Computed values

compound; case; functional; remark; ZPE correction to the activation energy [eV]; zero-point vibrational energy correction to the reaction energy, final state the separated products [eV]
Si(111) with a full layer of Cl, one on each top Si atom; "etch step (*Si)SiCl3 + *Si-Cl → *Si-*Si + SiCl4(g), where the two that stay were already bonded before the step (SiCl4 leaving, with a neighbour's Cl; once the site has reacted with 2 HCl), 1.15 nm² cell"; r2SCAN+rVV10; includes the strain of a crowded layer; -0.04; -0.04